Computed values

LAK on r2SCAN geometries run on amorphous InGaZnO4, H atom (neighbours In at 1.73 Å (which has 3 O), In at 2.08 Å (5 O); nearest O at 2.40 and 2.80 Å) at an O vacancy holding one H (charge -1; as H on metal; the missing O was bonded to 3 In and 1 Zn; nearest metals Zn at 1.5 Å, Zn at 1.7 Å, Zn at 1.8 Å, Zn at 2.4 Å and Zn at 3.2 Å) (remark: such values missed their lab check, which had only other elements; a learned potential made the glass; metals trap two of the electrons, and in HSE06 such forms are almost never as stable as charge +1; includes a lasting rearrangement of the glass) finished: quadrupole coupling C_Q of ²H = 0.078 MHz, field-gradient asymmetry η = 0.07